Computed values

1. β-Ga₂O₃, clean (010) surface, ordered monolayer of the carboxylic acid C7H6O2 (R-COOH → RCOO* + H*, R = phenyl, H* on a surface anion): r2SCAN+rVV10 on rev-vdW-DF2 geometries (remark: not checked against measurements; the uncoated surface has a lower, rebuilt form; a small difference, which magnifies errors) differential reaction energy per molecule from 1.46 to 2.91 molecules/nm² (negative = favorable) -2.8 eV, differential reaction energy per molecule from 2.91 to 4.37 molecules/nm² (negative = favorable) -2.6 eV
2. uncoated rutile-phase TiO₂(110), ordered monolayer of the phosphonic acid C2H7O3P (R-PO(OH)2 → RPO3H* + H*, R = ethyl, H* on a surface anion): optB88-vdW on rev-vdW-DF2 geometries (remark: not checked against measurements; sensitive to the slab's thickness; a small difference, which magnifies errors; at one density or more, not every molecule is bonded to the surface; at one density or more, a proton has passed between the heads, so the equation gives their average form; at one density or more, protons moved, so the layer isn't quite the equation's product) differential reaction energy per molecule from 3.49 to 5.23 molecules/nm² (negative = favorable) -1.2 eV
3. bare TiN(100), ordered monolayer of the sulfonic acid C4H10O3S (R-SO3H → RSO3* + ½ H2, R = butyl): BEEF-vdW on rev-vdW-DF2 geometries (remark: not checked against measurements; a small difference, which magnifies errors) differential reaction energy per molecule from 3.20 to 3.74 molecules/nm² (negative = favorable) -1.2 eV, differential reaction energy per molecule from 3.74 to 4.48 molecules/nm² (negative = favorable) -2.2 eV
4. bare monoclinic ZrO2(001), ordered monolayer of the thiol C10H5F17S (R-SH → RS* + H*, R = 1H,1H,2H,2H-perfluorodecyl, H* on a surface anion): optB88-vdW on rev-vdW-DF2 geometries (remark: not checked against measurements; the surface may rebuild to a lower form; a small difference, which magnifies errors; at one density or more, includes a rearrangement of the surface) differential reaction energy per molecule from 1.86 to 2.48 molecules/nm² (negative = favorable) -2.7 eV, differential reaction energy per molecule from 2.48 to 3.73 molecules/nm² (negative = favorable) -2.4 eV
5. pristine (100) facet of Cu, ordered monolayer of the carboxylic acid C8H8O2 (R-COOH → RCOO* + ½ H2, R = benzyl): rev-vdW-DF2 (remark: not checked against measurements; a small difference, which magnifies errors) differential reaction energy per molecule from 3.94 to 4.51 molecules/nm² (negative = favorable) -1.0 eV, differential reaction energy per molecule from 4.51 to 5.26 molecules/nm² (negative = favorable) 0.0 eV
6. uncoated rutile-phase GeO₂(110), ordered monolayer of the alcohol C10H5F17O (R-OH → RO* + H*, R = 1H,1H,2H,2H-perfluorodecyl, H* on a surface anion): BEEF-vdW on rev-vdW-DF2 geometries (remark: not checked against measurements; sensitive to the slab's thickness; a small difference, which magnifies errors; at one density or more, protons moved, so the layer isn't quite the equation's product) differential reaction energy per molecule from 2.80 to 3.74 molecules/nm² (negative = favorable) -1.7 eV
7. bare Ir(111), ordered monolayer of the phosphonic acid C12H27O3P (R-PO(OH)2 → RPO3* + H2, R = dodecyl): rev-vdW-DF2 (remark: not checked against measurements; a thicker slab probably binds a little more strongly; a small difference, which magnifies errors) differential reaction energy per molecule from 3.93 to 4.49 molecules/nm² (negative = favorable) -2.2 eV, differential reaction energy per molecule from 4.49 to 5.24 molecules/nm² (negative = favorable) -1.3 eV
8. pristine (110) facet of Ta, ordered monolayer of the phosphonic acid C6H7O3P (R-PO(OH)2 → RPO3H* + ½ H2, R = phenyl): BEEF-vdW on rev-vdW-DF2 geometries (remark: not checked against measurements; a small difference, which magnifies errors; at one density or more, a ring has leant over, and binds through its carbons; at one density or more, a proton has passed between the heads, so the equation gives their average form) differential reaction energy per molecule from 3.72 to 4.35 molecules/nm² (negative = favorable) 0.7 eV
9. pristine (111) facet of Rh, ordered monolayer of the carboxylic acid C7H5F9O2 (R-COOH → RCOO* + ½ H2, R = 1H,1H,2H,2H-perfluorohexyl): rev-vdW-DF2 (remark: not checked against measurements; a small difference, which magnifies errors) differential reaction energy per molecule from 2.30 to 2.68 molecules/nm² (negative = favorable) -1.5 eV, differential reaction energy per molecule from 2.68 to 3.22 molecules/nm² (negative = favorable) -1.2 eV
10. pristine (111) facet of Au, ordered monolayer of the amine C12H27N (R-NH2 → RNH2*, R = dodecyl): rev-vdW-DF2 (remark: not checked against measurements; without the herringbone reconstruction; a small difference, which magnifies errors; at one density or more, not every molecule is bonded to the surface) differential reaction energy per molecule from 4.58 to 5.49 molecules/nm² (negative = favorable) -2.3 eV
11. clean θ-TaN(0001) slab terminated in Ta, ordered monolayer of the carboxylic acid C5H10O2 (R-COOH → RCOO* + ½ H2, R = butyl): r2SCAN+rVV10 on rev-vdW-DF2 geometries (remark: not checked against measurements; the uncoated surface has a lower, rebuilt form; a small difference, which magnifies errors; at one density or more, a carboxylate has bent over, and binds through its carbon too) differential reaction energy per molecule from 3.84 to 4.48 molecules/nm² (negative = favorable) -2.2 eV, differential reaction energy per molecule from 4.48 to 5.38 molecules/nm² (negative = favorable) -0.9 eV
12. bare tetragonal SrTiO3(001), TiO2-ended, ordered monolayer of the amine C6H7N (R-NH2 → RNH2*, R = phenyl): optB88-vdW on rev-vdW-DF2 geometries (remark: not checked against measurements; a small difference, which magnifies errors) differential reaction energy per molecule from 2.20 to 3.30 molecules/nm² (negative = favorable) -1.5 eV